Calculated properties

amorphous HfAl2O5 with one added Ru atom (mean over cells' lowest sites) was studied in PBEsol on r2SCAN geometries (remark: not checked against measurements; a learned potential made the glass; this method may prefer other sites), where its (+4/+3) CTL above the VBM equals 0.58 eV and its (+3/+2) CTL above the VBM equals 0.92 eV.
Within DD-RSH-CAM, niobium at the zirconium position (NbZr) in lead zirconate titanate 50/50 (Pb2ZrTiO6) [R3m] (remark: less sure for a partly filled d or f shell; this method missed its lab check) is found to have a (+1/0) CTL above the VBM of 3.24 eV and a donor ionization energy (+1/0) of 1.15 eV.
1T-HfSe2 (monolayer, free-standing), defect: Cl adatom was studied in r2SCAN+rVV10 + SOC (remark: such values missed their lab check), where its (+1/-1) CTL above the VBM equals -0.10 eV, its (+1/-1) CTL below the CBM equals 0.88 eV and its position of the +1/-1 defect transition level relative to E_vac equals -5.81 eV.
Within G₀W₀@r2SCAN + r2SCAN relaxation energies, molybdenum at the gallium position (MoGa) in CuAu-I GaAlAs2 (an ordered alloy) (remark: less sure for a partly filled d or f shell; not converged with the cell's size; not checked against measurements) is found to have an acceptor ionization energy (0/-1) of 1.74 eV.